First-principles data

1. As2 Fe1 Mg2 Ru1 [C2/m, no. 12], 99Ru Mössbauer spectrum: DFT (r2SCAN) ruthenium isomer shift referenced to metallic ruthenium -0.63 mm/s, Ru quadrupole coupling constant -0.26 mm/s, electric field gradient V_zz at Ru -3.37 ×10²¹ V/m², η of the EFG at Ru 0.69
2. In5 Ru1 Zr1 [P4/mmm, no. 123], 99Ru Mössbauer spectrum: DFT (r2SCAN) ruthenium isomer shift referenced to metallic ruthenium -0.66 mm/s, Ru quadrupole coupling constant 0.15 mm/s, electric field gradient V_zz at Ru 1.92 ×10²¹ V/m², η of the EFG at Ru 0.00
3. Nb6 Pd1 Ru1 [I4/mmm, no. 139], 99Ru Mössbauer spectrum: DFT (r2SCAN) ruthenium isomer shift referenced to metallic ruthenium 0.10 mm/s, Ru quadrupole coupling constant -1.02 mm/s, electric field gradient V_zz at Ru -13.1 ×10²¹ V/m², η of the EFG at Ru 0.00
4. ScZr2Ru [Immm], 99Ru Mössbauer spectrum: DFT (r2SCAN) ruthenium isomer shift referenced to metallic ruthenium 0.04 mm/s, Ru quadrupole coupling constant -0.61 mm/s, electric field gradient V_zz at Ru -7.90 ×10²¹ V/m², η of the EFG at Ru 0.72
5. Mg1 Ru1 Si1 [Pnma, no. 62], 99Ru Mössbauer spectrum: DFT (r2SCAN) ruthenium isomer shift referenced to metallic ruthenium -0.22 mm/s, Ru quadrupole coupling constant -0.59 mm/s, electric field gradient V_zz at Ru -7.61 ×10²¹ V/m², η of the EFG at Ru 0.08
6. TaRuRhPd [Pmmm], 99Ru Mössbauer spectrum: DFT (r2SCAN) ruthenium isomer shift referenced to metallic ruthenium -0.12 mm/s, Ru quadrupole coupling constant -0.31 mm/s, electric field gradient V_zz at Ru -3.98 ×10²¹ V/m², η of the EFG at Ru 0.50
7. Ba1 Cu1 La1 O6 Ru1 [I-4, no. 82], 99Ru Mössbauer spectrum: DFT (r2SCAN) ruthenium isomer shift referenced to metallic ruthenium 0.01 mm/s, Ru quadrupole coupling constant -0.42 mm/s, electric field gradient V_zz at Ru -5.43 ×10²¹ V/m², η of the EFG at Ru 0.00
8. Ga5 Ru1 Zr1 [P4/mmm, no. 123], 99Ru Mössbauer spectrum: DFT (r2SCAN) ruthenium isomer shift referenced to metallic ruthenium -0.39 mm/s, Ru quadrupole coupling constant 0.10 mm/s, electric field gradient V_zz at Ru 1.29 ×10²¹ V/m², η of the EFG at Ru 0.00
9. Al1 Ru2 Ta1 [P4/mmm, no. 123], 99Ru Mössbauer spectrum: DFT (r2SCAN) ruthenium isomer shift referenced to metallic ruthenium -0.24 mm/s, Ru quadrupole coupling constant -0.27 mm/s, electric field gradient V_zz at Ru -3.43 ×10²¹ V/m², η of the EFG at Ru 0.03
10. Ge1 Ru2 Si1 Th1 [I4mm, no. 107], 99Ru Mössbauer spectrum: DFT (r2SCAN) ruthenium isomer shift referenced to metallic ruthenium -0.35 mm/s, Ru quadrupole coupling constant -0.14 mm/s, electric field gradient V_zz at Ru -1.78 ×10²¹ V/m², η of the EFG at Ru 0.75
11. Hf4 Mn3 Ru1 [P4/mmm, no. 123], 99Ru Mössbauer spectrum: DFT (r2SCAN) ruthenium isomer shift referenced to metallic ruthenium -0.05 mm/s, Ru quadrupole coupling constant -0.12 mm/s, electric field gradient V_zz at Ru -1.52 ×10²¹ V/m², η of the EFG at Ru 0.00
12. LaYRu2Si2 [P4mm], 99Ru Mössbauer spectrum: DFT (r2SCAN) ruthenium isomer shift referenced to metallic ruthenium -0.26 mm/s, Ru quadrupole coupling constant 0.40 mm/s, electric field gradient V_zz at Ru 5.13 ×10²¹ V/m², η of the EFG at Ru 0.47
13. Fr1 O8 Ru2 [R-3m, no. 166], 99Ru Mössbauer spectrum: DFT (r2SCAN) ruthenium isomer shift referenced to metallic ruthenium 0.92 mm/s, Ru quadrupole coupling constant -0.17 mm/s, electric field gradient V_zz at Ru -2.22 ×10²¹ V/m², η of the EFG at Ru 0.00
14. TaNb14Ru [P4/mmm], 99Ru Mössbauer spectrum: DFT (r2SCAN) ruthenium isomer shift referenced to metallic ruthenium 0.04 mm/s, Ru quadrupole coupling constant 0.02 mm/s, electric field gradient V_zz at Ru 0.29 ×10²¹ V/m², η of the EFG at Ru 0.00
15. Ba2 Ga6 Ir1 Ru1 [Fm-3m, no. 225], 99Ru Mössbauer spectrum: DFT (r2SCAN) ruthenium isomer shift referenced to metallic ruthenium -0.31 mm/s, Ru quadrupole coupling constant 0.00 mm/s
16. Ba1 Ni1 O6 Ru1 [C2, no. 5], 99Ru Mössbauer spectrum: DFT (r2SCAN) ruthenium isomer shift referenced to metallic ruthenium 0.49 mm/s, Ru quadrupole coupling constant -1.22 mm/s, electric field gradient V_zz at Ru -15.8 ×10²¹ V/m², η of the EFG at Ru 0.33